{"formula": "P in the core of the Σ13 (320)[001] STGB in FCC Cu", "case": "replacing Cu, 1.45 solute atoms per nm²", "xc": "r2SCAN", "minimum P-Cu distance [angstrom]": 2.23, "Bader partial charge on the P solute [e]": -0.59, "extra boundary-normal displacement of the grains compared with the clean boundary (positive = expansion) [angstrom]": -0.02}